Formula; Case; Theory; Remark; Energy of the transition state less that on the clean surface, both relative to the gas [eV]
elementary step N2H4* → NH2NH* + H* over Mo(110) in the presence of 1.1 adsorbed PhEt molecules per nm²; 1.75 nm² cell, PhEt: ethylbenzene; optB88-vdW//rev-vdW-DF2; "the same calculation in rev-vdW-DF2 missed its lab check on clean surfaces' barriers; the clean surface's cell may differ in width"; 0.11
elementary step NH3* → NH2* + H* on EtCp-covered Ru(0001) (1.3 EtCp nm⁻²); 1.59 nm² cell; r²SCAN+rVV10//rev-vdW-DF2; "the same calculation in rev-vdW-DF2 missed its lab check on clean surfaces' barriers; the clean surface's cell may differ in width"; 0.28